Computed values

Within r²SCAN, ZrNiRhIn (F-43m) is found to have a wavelength (dip in reflectance) of 630 nm and a reflectance (dip in reflectance) of 38 %.
Ti6FeTe2 (P-62m) was studied in r²SCAN, where its wavelength (dip in reflectance) equals 530 nm and its reflectance (dip in reflectance) equals 50 %.
La2Mg2Co (P4/mmm) was studied in r²SCAN, where its wavelength (dip in reflectance) equals 450 nm and its reflectance (dip in reflectance) equals 45 %.
MnPtCuZn (F-43m) was studied in r²SCAN, where its wavelength (dip in reflectance) equals 540 nm and its reflectance (dip in reflectance) equals 51 %.